Calculated properties

When an O atom (neighbours Zn at 1.96 Å (which has 4 O), Zn at 1.97 Å (4 O), Zn at 2.08 Å (4 O), Zn at 2.18 Å (3 O); 2.72 Å from the defect) at an O vacancy (charge 0; the missing O was bonded to 4 Zn; nearest metals Zn at 1.4 Å, Zn at 1.7 Å, Zn at 2.1 Å, Zn at 2.5 Å and Zn at 3.6 Å) in amorphous ternary oxide containing indium and zinc in a mole ratio of 1 to 5 (1 eV smearing, energy calibration from the experimental ZnO peak position) is calculated with r2SCAN with half a core hole (remark: such values missed their lab check; a learned potential made the glass), the E_onset (O K-edge, σ = 0.25 Mb) is 531.46 eV, the O K-edge XAS centroid (528–548 eV) is 538.36 eV, the energy of the 1st of 2 peaks in the oxygen K-edge X-ray absorption spectrum is 534.4 eV and the O K-edge absorption peak energy (2nd of 2 peaks) is 542.3 eV.